Simulation summary

We ran DFT-PBEsol on PdAuCoSn2 in P3m1, no. 156 and found that its volume is 17.8 Å3/atom.